Within ωB97X-D3(BJ), an intermediate in the gas-phase ligand-exchange reaction SnCl₂ + AlH₃ → SnHCl + AlH₂Cl (singlet, with both the old and the new bonds) is found to have a scissile Sn–Cl bond distance of 2.60 Å, a MBO of the Sn–Cl bond that breaks in the reaction of 0.50, a scissile Al–H bond distance of 1.74 Å, a MBO of the Al–H bond that breaks in the reaction of 0.47, a r(Sn–H) for the bond made in the reaction of 1.97 Å and a MBO(Sn–H) for the bond formed during the reaction of 0.46.
Within ωB97X-D3(BJ), the pre-reactive complex for the protonolysis reaction SnCl₂ + CH₃OH → Sn(CH₃O)Cl + HCl in the gas phase (singlet) is found to have a scissile Sn–Cl bond distance of 2.41 Å, a MBO of the Sn–Cl bond that breaks in the reaction of 0.86, a scissile H–O bond distance of 0.97 Å, a MBO of the H–O bond that breaks in the reaction of 0.93, a r(Sn–O) for the bond made in the reaction of 2.35 Å and a MBO(Sn–O) for the bond formed during the reaction of 0.29.
the product complex of the vapor-phase ligand redistribution SnCl₂ + AlH₃ → SnHCl + AlH₂Cl (singlet) was studied in ωB97X-D3(BJ), where its scissile Sn–Cl bond distance equals 4.43 Å, its MBO of the Sn–Cl bond that breaks in the reaction equals 0.00, its scissile Al–H bond distance equals 3.32 Å, its MBO of the Al–H bond that breaks in the reaction equals 0.00, its r(Sn–H) for the bond made in the reaction equals 1.76 Å and its MBO(Sn–H) for the bond formed during the reaction equals 0.96.
gaseous SnCl2(NH2)⁺ (singlet, cation of: amidodichlorotin) was studied in ωB97X-D3(BJ), where its central atom–ligand distance d(Sn–Cl) equals 2.221 Å, its r(Sn-N) equals 1.911 Å, its Cl–Sn–Cl interatomic angle equals 120 deg and its angle between the Sn–Cl and Sn–N bonds equals 120 deg.